DFT results

Compound & Symmetry & Case & Method & Mean density of states in a window of roughly ±0.2 eV centred on EF [states/eV per atom] \\
\hline
MoNi5Al4 & P4/mmm & +1.5% equibiaxial strain in (001) & MS2 & 0.639 \\
Ta2Pt3 & Immm & - & DFT (PBEsol) & 0.524 \\
Rb2LiCdF6 & Fm-3m & (001) biaxial strain, ε∥ = +1%, ε⊥ = 0 & OFR2 & 0.751 \\
TaIr & Pnma & - & DFT (r2SCAN) & 0.409 \\